First-principles data

r2SCAN+rVV10 gives zinc blende GaN with Sc on 41.7% of the cation sites (stress-free, one quasi-random Ga28Sc20N48 cell) (remark: not checked against measurements) a total energy difference with respect to the wurtzite phase of 96.3 meV per formula unit.
r2SCAN+rVV10 predicts that NaCl-type GaN with 8.33% Ca and 8.33% Ge substitution on the cation sublattice (stress-free, one quasi-random Ga40Ca4Ge4N48 cell) (remark: this method missed its lab check) has a total energy difference with respect to the wurtzite phase of 702.3 meV per formula unit.
DFT (LDA) gives rock salt GaN (stress-free) (remark: the same calculation in r2SCAN+rVV10 missed its lab check) a total energy difference with respect to the wurtzite phase of 880.6 meV per formula unit.
r2SCAN+rVV10 predicts that rock salt Zn0.67Mg0.33O with Na on 4.17% of the cation sites and compensating vacancies on 2.08% of the O sites (stress-free, one quasi-random Zn30Mg16Na2O47 cell) (remark: this method missed its lab check) has a total energy difference with respect to the wurtzite phase of -19.9 meV per formula unit.
r2SCAN+rVV10 gives zinc blende Al0.75Sc0.25N with Be on 12.5% of the cation sites and compensating vacancies on 4.17% of the N sites (stress-free, one quasi-random Al30Sc12Be6N46 cell) (remark: not checked against measurements) a total energy difference with respect to the wurtzite phase of 80.6 meV per formula unit.
HSE06 on r2SCAN+rVV10 geometries predicts that Gd-doped zinc-blende Al0.67Sc0.33N (4.17% of cations replaced) (stress-free, one quasi-random Al30Sc16Gd2N48 cell) (remark: not checked against measurements) has a total energy difference with respect to the wurtzite phase of 125.4 meV per formula unit.
HSE06 on r2SCAN+rVV10 geometries gives rocksalt-structured AlN with substitutional Sc at a cation fraction of 41.7% (stress-free, one quasi-random Al28Sc20N48 cell) (remark: the same calculation in r2SCAN+rVV10 missed its lab check) a total energy difference with respect to the wurtzite phase of -19.9 meV per formula unit.
DFT (LDA) gives rocksalt-phase Ga0.75Sc0.25N, O on 6.25% of anion sites, compensating cation vacancies on 2.08% of cation sites (stress-free, one quasi-random Ga35Sc12N45O3 cell) (remark: the same calculation in r2SCAN+rVV10 missed its lab check) a total energy difference with respect to the wurtzite phase of 395.6 meV per formula unit.
DFT (LDA) gives NaCl-type GaN with 4.17% Zn and 4.17% Ti substitution on the cation sublattice (stress-free, one quasi-random Ga44Zn2Ti2N48 cell) (remark: the same calculation in r2SCAN+rVV10 missed its lab check) a total energy difference with respect to the wurtzite phase of 799.5 meV per formula unit.
HSE06 on r2SCAN+rVV10 geometries predicts that Zn/Si co-doped zinc-blende AlN (8.33% Zn and 8.33% Si, as fractions of cation sites) (stress-free, one quasi-random Al40Zn4Si4N48 cell) (remark: not checked against measurements) has a total energy difference with respect to the wurtzite phase of 15.4 meV per formula unit.
HSE06 on r2SCAN+rVV10 geometries gives rocksalt-structured Al0.75Sc0.25N with substitutional Ga at a cation fraction of 33.3% (stress-free, one quasi-random Al20Ga16Sc12N48 cell) (remark: the same calculation in r2SCAN+rVV10 missed its lab check) a total energy difference with respect to the wurtzite phase of 343.1 meV per formula unit.
r2SCAN+rVV10 gives layered hexagonal (held flat) ZnO with Be on 8.33% of the cation sites (stress-free, one quasi-random Zn44Be4O48 cell) (remark: not checked against measurements) a total energy difference with respect to the wurtzite phase of 139.7 meV per formula unit.
DFT (r2SCAN) gives zb-Al0.67Sc0.33N with 18.8% of the cations replaced by Mg and 6.25% of the N sites left vacant for charge compensation (stress-free, one quasi-random Al23Sc16Mg9N45 cell) (remark: not checked against measurements) a total energy difference with respect to the wurtzite phase of 136.4 meV per formula unit.
HSE06 on r2SCAN+rVV10 geometries predicts that rocksalt-structured AlN with substitutional Dy at a cation fraction of 4.17% (stress-free, one quasi-random Al46Dy2N48 cell) (remark: the same calculation in r2SCAN+rVV10 missed its lab check) has a total energy difference with respect to the wurtzite phase of 334.6 meV per formula unit.
DFT (LDA) predicts that sphalerite-type Al0.67Sc0.33N with Si occupying 6.25% of the cation sublattice and compensating vacancies occupying 2.08% of it (stress-free, one quasi-random Al28Sc16Si3N48 cell) (remark: not checked against measurements) has a total energy difference with respect to the wurtzite phase of 100.5 meV per formula unit.
HSE06 on r2SCAN+rVV10 geometries predicts that layered hexagonal (held flat) Al0.75Sc0.25N with B on 12.5% of the cation sites (stress-free, one quasi-random Al30Sc12B6N48 cell) (remark: not checked against measurements) has a total energy difference with respect to the wurtzite phase of 193.4 meV per formula unit.